orthorhombic AcNiRu (space group Imma), (103) face by DFT-r2SCAN (remark: perhaps lowered by a distortion) → surface energy per unit area 1.03 J m-2
orthorhombic Ba2CuO3 (space group Immm) by r2SCAN+rVV10 → ρ_calc 6.37 g/cm^3, E_compound − E_competing phases -36 meV atom⁻¹, E_coh per atom 5.11 eV per atom
L10 MnGa (space group P4/mmm), (100) face by DFT-r2SCAN → surface energy per unit area 1.51 J m-2
Sc2Zr5GeSe14 (space group P-1) by r2SCAN, from the elastic constants → polycrystalline P-wave velocity VP 3.59 km s⁻¹, shear-wave speed in the polycrystal 2.15 km s⁻¹, ΘD (elastic) 224 K
W4CoSi (space group P4/mcc) by DFT-r2SCAN → mean atomic volume 14.2 Å3/atom
monoclinic MnCoSi2 (space group P21) by DFT-r2SCAN → ρ_calc 6.35 g/cm^3, E_compound − E_competing phases 51 meV atom⁻¹, E_coh per atom 4.69 eV per atom, electronic density of states at the Fermi level N(EF) 0.30 per eV per atom
triclinic EuAg7Cd4InSn3Te12S4 (space group P1) by r2SCAN+rVV10 → ρ_calc 5.86 g/cm^3, E_compound − E_competing phases 100 meV atom⁻¹, E_coh per atom 3.04 eV per atom
Mo4Cr4Mn4Si23 (space group C2), (110) surface, no spin by DFT-r2SCAN (remark: may be polar) → surface energy per unit area 2.15 J m-2